formula	space group	functional	result
Ba6 Se5 Te1	C2/m	r2SCAN+rVV10	Se 4p orbital occupancy per atom 5.5; occupied Se 4p band center relative to the valence band maximum -0.95 eV
Ba1 O18 V13	P1	r2SCAN+U	elastic constant C24 8.7 GPa; elastic constant C25 -20.2 GPa; elastic constant C26 8.6 GPa; elastic constant C34 9.1 GPa; elastic constant C35 14.6 GPa; elastic constant C36 -11.2 GPa
N2 Pm4 S3	C2/m	r2SCAN	EFG tensor eigenvalue V_zz for N -1.78 ×10²¹ V/m²; EFG asymmetry parameter η at the N site 0.14; abs(C_Q) for N 0.877 MHz; highest pure quadrupole resonance frequency of nitrogen 0.688 MHz
Ba1 F5 Ni1	P2_12_12_1	r2SCAN+U	Pugh's ductility index (B/G) 2.06; compressional wave velocity 4.22 km/s; transverse acoustic velocity 2.29 km/s; mean sound velocity v_m 2.55 km/s; Debye temperature T_D 319 K; κ_min 0.86 W m⁻¹ K⁻¹